We ran DFT (LDA) on Al2TaNbSe8 (space group C2/m) and found that its electronic DOS in a window of about ±0.4 eV centered on the Fermi energy is 0.280 states/eV per atom.
We ran rev-vdW-DF2 on NbW2MoS5Te3 (space group Pm) (-2% biaxial strain in the (001) plane) and found that its electronic DOS in a window of about ±0.4 eV centered on the Fermi energy is 0.376 states/eV per atom, its strain energy per atom is 9.913 meV atom⁻¹ and its mean in-plane normal stress in the tension-positive convention is -3.915 GPa.
We ran WC+SOC on trigonal ZrWAlC (space group P-3m1, #164) (ordered P3m1 structure with 17% unlike-atom pairs) and found that its electronic DOS in a window of about ±0.4 eV centered on the Fermi energy is 0.394 states/eV per atom.
When trigonal ZrV5CN5 (space group P3m1, #156) (under biaxial strain of +1% in the (0001) plane) is calculated with AM05, the electronic DOS in a window of about ±0.4 eV centered on the Fermi energy is 0.482 states/eV per atom.
When monoclinic NbW3Se6Te2 (space group Pm, #6) is calculated with optB88-vdW (remark: doubtful), the electronic DOS in a window of about ±0.4 eV centered on the Fermi energy is 0.277 states/eV per atom.
When TiMo2C3 (space group P-6m2) is calculated with DFT (r2SCAN), the electronic DOS in a window of about ±0.4 eV centered on the Fermi energy is 0.404 states/eV per atom.
When tetragonal TiTaHfCo9 (space group P4mm, #99) is calculated with DFT (PBEsol), the electronic DOS in a window of about ±0.4 eV centered on the Fermi energy is 1.277 states/eV per atom, the spin polarization near the Fermi level is -9.15 % and the maximum atom-resolved spin moment is 0.444 Bohr magnetons.
We ran DFT (PBEsol) on tetragonal Mo3P (space group I-42m, #121) (under biaxial strain of -3.6% in the (001) plane) and found that its electronic DOS in a window of about ±0.4 eV centered on the Fermi energy is 0.669 states/eV per atom, its strain energy per atom is 58.32 meV atom⁻¹ and its mean in-plane normal stress in the tension-positive convention is -18.50 GPa.
We ran DFT (LDA) on rhombohedral TiMo2Ni9 (space group R3m, #160) (-1% axial strain in the [0001] direction) and found that its electronic DOS in a window of about ±0.4 eV centered on the Fermi energy is 0.908 states/eV per atom.
When delta-MoN (space group P63mc, #186) (under biaxial strain of +2.4% in the (0001) plane, other dimensions fixed) is calculated with DFT (PBE), the electronic DOS in a window of about ±0.4 eV centered on the Fermi energy is 0.404 states/eV per atom and the mean in-plane normal stress in the tension-positive convention is 15.02 GPa.
We ran DFT (PBEsol) on tetragonal Mg14CuMnO16 (space group P4/mmm, #123) (under biaxial strain of -2.4% in the (001) plane, other dimensions fixed) and found that its electronic DOS in a window of about ±0.4 eV centered on the Fermi energy is 0.108 states/eV per atom, its spin polarization near the Fermi level is 24.94 % and its maximum atom-resolved spin moment is 3.998 Bohr magnetons.
When monoclinic W3ReO12 (space group Cm, #8) (under 5 GPa pressure) is calculated with DFT (r2SCAN), the electronic DOS in a window of about ±0.4 eV centered on the Fermi energy is 0.116 states/eV per atom.
We ran DFT (PBE) on TiNb2MoCo8 (space group P-4m2) (+2% biaxial strain in the (100) plane, other dimensions held) and found that its electronic DOS in a window of about ±0.4 eV centered on the Fermi energy is 1.613 states/eV per atom, its spin polarization near the Fermi level is -17.69 %, its maximum atom-resolved spin moment is 0.802 Bohr magnetons and its mean in-plane normal stress in the tension-positive convention is 8.674 GPa.
We ran DFT (r2SCAN) on L12 Fe3Pd (space group Pm-3m) (spins ferromagnetic) and found that its electronic DOS in a window of about ±0.4 eV centered on the Fermi energy is 0.891 states/eV per atom, its spin polarization near the Fermi level is -71.40 % and its maximum atom-resolved spin moment is 3.040 Bohr magnetons.
When tetragonal B7N6P (space group I-4m2, #119) is calculated with DFT (PBEsol), the electronic DOS in a window of about ±0.4 eV centered on the Fermi energy is 0.031 states/eV per atom.
When MnCoP (space group Pnma) (-2.25% biaxial strain in the (001) plane) is calculated with DFT (LDA), the electronic DOS in a window of about ±0.4 eV centered on the Fermi energy is 0.490 states/eV per atom, the spin polarization near the Fermi level is -21.38 % and the maximum atom-resolved spin moment is 2.849 Bohr magnetons.
We ran DFT (PBE) on simple cubic Sn (remark: doubtful) and found that its electronic DOS in a window of about ±0.4 eV centered on the Fermi energy is 0.587 states/eV per atom.
We ran DFT (PBE) on monoclinic Hf5Nb2N7 (space group C2/m, #12) (same cell size and shape as Ti5Nb2N7) and found that its electronic DOS in a window of about ±0.4 eV centered on the Fermi energy is 0.263 states/eV per atom.
When V5B2Si T2 phase is calculated with LAK, the electronic DOS in a window of about ±0.4 eV centered on the Fermi energy is 0.404 states/eV per atom.
When monoclinic TiRu3O8 (space group C2/m, #12) is calculated with DFT (r2SCAN), the electronic DOS in a window of about ±0.4 eV centered on the Fermi energy is 0.639 states/eV per atom.
We ran DFT (PBEsol) on tetragonal MnPt (space group P4/mmm, #123) and found that its electronic DOS in a window of about ±0.4 eV centered on the Fermi energy is 0.611 states/eV per atom and its maximum atom-resolved spin moment is 3.351 Bohr magnetons. As measured, it has an ordered moment of 4.3 μB (tetragonal, for Mn, 290 K).
When ZrTi7Si8 (space group Pmmm) is calculated with DFT (PBEsol), the electronic DOS in a window of about ±0.4 eV centered on the Fermi energy is 0.591 states/eV per atom.
We ran DFT (LDA) on orthorhombic Ta2As3 (space group Pnma, #62) and found that its electronic DOS in a window of about ±0.4 eV centered on the Fermi energy is 0.483 states/eV per atom.
We ran DFT (PBE) on tetragonal CoBi2O6 (space group P42/mnm, #136) (same cell size and shape as CoSb2O6) and found that its electronic DOS in a window of about ±0.4 eV centered on the Fermi energy is 0.419 states/eV per atom.